Simulation summary

Compound	Symmetry	Theory	Result
Ir2AuZn4	Cmmm, #65	r²SCAN	plasma frequency ωp 5.05 eV; r.m.s. Fermi speed 7.73 ×10⁵ m/s; ρ·λ 15.4 ×10⁻¹⁶ Ω m²; lowest plasma frequency ωp 3.24 eV; maximum plasma frequency 6.30 eV; resistivity–mean free path product along the best axis 10.9 ×10⁻¹⁶ Ω m²
YbPtIn	P-62m	r²SCAN	D(EF) with spin-orbit interaction 1.66 per eV per atom
Rb3MgBr5	I4/mcm, #140	r2SCAN+rVV10	electron band mass 0.36 m₀
LaPdP	I41md, #109	r²SCAN	real part ε1 of the complex permittivity for 633 nm light 8.8; ε2 at 633 nm 14
MgZrAu2Ga2	P-6m2, #187	r²SCAN	electronic DOS at the Fermi energy 0.25 per eV per atom
Zr2IrPt3Si4	P-4m2, #115	r²SCAN	ρ × λ (worst axis) 74.7 ×10⁻¹⁶ Ω m²
K3Dy2HoSe6	C2/m, #12	r2SCAN+rVV10	shortest Ho–Se bond length 2.86 Å; shortest Dy–Se bond length 2.87 Å; shortest K–Se bond length 3.26 Å
TaNb14Ir	Cmmm, #65	r²SCAN	N_5d(EF) of Ta in states/(eV·Ta atom) 1.09; N_4d(EF) of Nb in states/(eV·Nb atom) 1.01; N_5d(EF) of Ir in states/(eV·Ir atom) 0.34